Calculated properties

At the DFT (r2SCAN) level, orthorhombic Ti3SiC (space group Cmcm) shows a Re(ε) at 633 nm of 4.5 and an absorptive part ε_2 of the complex permittivity for 633 nm light of 17.
At the DFT (r2SCAN) level, tetragonal TmCo2B2C (space group I4/mmm) shows a net magnetisation without the 4f contribution of 0.00 μB per formula unit.
At the r2SCAN+U level, triclinic Mo13O33 (space group P1) shows a hull distance of 45 meV/atom and a calculated density of 4.77 g/cm^3.
At the r2SCAN+U level, orthorhombic TlPuWO6 (space group Imma) shows a V_zz at the Tl nucleus of -9.78 ×10²¹ V/m², an electric field gradient asymmetry η at the thallium nucleus of 0.28, a V_zz at the W nucleus of 6.96 ×10²¹ V/m² and an electric field gradient asymmetry η at the tungsten nucleus of 0.33.